Calculated properties

Formula & Theory & Remark & d_min(Ir_ads-Ir_surf) [angstrom] & Shortest interfacial C–Ir bond, adsorbate C to surface Ir [angstrom] & d_max(Ir-C) within the adsorbate [angstrom] & Longest C–C bond in the adsorbed species [angstrom] & d_max(C-O) within the adsorbate [angstrom] \\
\hline
Ir(CH2CCH2)(CO)3 on the (211) surface of iridium & rev-vdW-DF2 & some starts fell apart, so it may be short-lived & 2.73 & 1.92 & 2.29 & 1.47 & 1.19 \\